DFT results

Ag8Cu (R-3) was studied in PET-MAD-S 1.6 (machine-learned potential) (remark: without LO-TO splitting), where its highest optical phonon frequency at Γ equals 160 cm-1.